DFT results

- tetragonal CuMgBa4Ge4O14 in P-4: vdW-DF2 (remark: doubtful: it includes the strain energy of another functional's geometry) formation enthalpy -2.41 eV/atom
- orthorhombic WV2Si6 in C222: OFR2 (remark: doubtful: it includes the strain energy of another functional's geometry) formation enthalpy -0.39 eV/atom
- monoclinic ordered La2Br2.5Cl0.5 in C2/m: r²SCAN formation enthalpy -2.00 eV/atom
- orthorhombic CrInCs2I3Cl3 in Fmm2: LDA (remark: doubtful: it includes the strain energy of another functional's geometry) formation enthalpy -1.39 eV/atom
- cubic ZnCuLaMg in F-43m: PET-MAD-S 1.6 (machine-learned potential) formation enthalpy -0.26 eV/atom
- monoclinic ordered MoSe1.5Te0.5 in Pm: rMS-RPBEl (remark: doubtful: it includes the strain energy of another functional's geometry) formation enthalpy -0.43 eV/atom
- tetragonal ZrCuP2 in P4/nmm: PET-OMAD-S (machine-learned potential) formation enthalpy -0.90 eV/atom
- orthorhombic Ga2CuAu4 in Pbam: r²SCAN+SOC (remark: doubtful: it includes the strain energy of another functional's geometry) formation enthalpy -0.11 eV/atom
- hexagonal silica in P6322: r²SCAN formation enthalpy -3.05 eV/atom; vs lab value: SiO2 (amorphous, vitreous): formation enthalpy -903.49 kJ/mol, or -3.1213 eV/atom (298 K)
- orthorhombic GaIn2Mg6 in Immm: GGA-PBEsol formation enthalpy -0.10 eV/atom
- Sn2PbCdS4 in P4/mmm: GGA-PBEsol formation enthalpy -0.47 eV/atom
- monoclinic Sn3TaTe6Se2 in Pm: r²SCAN+rVV10 formation enthalpy -0.27 eV/atom
- tetragonal GaInZrSc in P4mm: GGA-PBEsol formation enthalpy -0.52 eV/atom
- tetragonal Al4Cr2Zr in I4/mmm: LDA (remark: doubtful: it includes the strain energy of another functional's geometry) formation enthalpy -0.24 eV/atom
- orthorhombic InRh3 in Pmmn: rMS-RPBEl (remark: doubtful: it includes the strain energy of another functional's geometry) formation enthalpy -0.13 eV/atom
- monoclinic In2Tl3I5 in C2/m: r²SCAN formation enthalpy -0.77 eV/atom
- monoclinic TiZr3S4Se4 in Cm: optB86b-vdW (remark: doubtful: it includes the strain energy of another functional's geometry) formation enthalpy -1.47 eV/atom
- BaIrRhGa5 in C2/m: HSE formation enthalpy -0.64 eV/atom
- tetragonal PdLaSb2 in P4/nmm: optB88-vdW (remark: doubtful: it includes the strain energy of another functional's geometry) formation enthalpy -0.79 eV/atom
- trigonal V3Nb5C3N5 in P3m1: MS-PBEl (remark: doubtful: it includes the strain energy of another functional's geometry) formation enthalpy -0.71 eV/atom
- orthorhombic Bi4Ca4Sr3BaS2 in Amm2: r²SCAN formation enthalpy -1.51 eV/atom
- orthorhombic Nb4Ta3N7 in Amm2: PET-MAD-S 1.6 (machine-learned potential) formation enthalpy -1.37 eV/atom
- monoclinic Bi2Mg4Ba4SbAsH4 in Pm: LDA (remark: doubtful: it includes the strain energy of another functional's geometry) formation enthalpy -0.76 eV/atom
- trigonal IrRu2O6 in P-3m1: r²SCAN formation enthalpy -0.84 eV/atom
- orthorhombic Rh2Zr in Pnma: HSE (remark: doubtful: it includes the strain energy of another functional's geometry) formation enthalpy -0.95 eV/atom
- rhombohedral SnLa2MgO6 in R-3: optB88-vdW (remark: doubtful: it includes the strain energy of another functional's geometry) formation enthalpy -3.04 eV/atom
- monoclinic Ga2CuBa8 in C2/m: HSE formation enthalpy -0.12 eV/atom
- rhombohedral LaK3Br6 in R-3: HSE formation enthalpy -2.08 eV/atom
- monoclinic Au3CuBa2P8 in C2: LDA (remark: doubtful: it includes the strain energy of another functional's geometry) formation enthalpy -0.36 eV/atom
- orthorhombic silver thiogallate: LAK (remark: doubtful: it includes the strain energy of another functional's geometry) formation enthalpy -0.75 eV/atom; vs lab value: AgGaS2 (I-42d): formation enthalpy -302.8 kJ/mol (298 K, EMF)
- rhombohedral ordered InP0.25Sb0.75 in R3m: GGA-PBEsol formation enthalpy -0.07 eV/atom
- tetragonal AgAuIn3Ni in I4/mmm: PET-OMat-S (machine-learned potential) formation enthalpy -0.01 eV/atom